{"formula": "CaZnMn4Se8", "sg": "F-43m", "xc": "MACE-MPA-0 (machine-learned potential)", "remark": "not the ground state; doubtful: the cell and its end members may not have kept one structure", "ZnMn₂Se₄–CaMn₂Se₄ mixing energy (Fd-3m endmembers as reference) [meV atom⁻¹]": 23.92}